First-principles data

At the DFT (LDA) level, Cu4ZnCdAl2Te8 [Amm2] (remark: doubtful: it includes the strain energy of another functional's geometry) shows an energy relative to the composition-weighted average of Cu2ZnAlTe4 and Cu2CdAlTe4 in their I-42m forms of 2.005 meV atom⁻¹.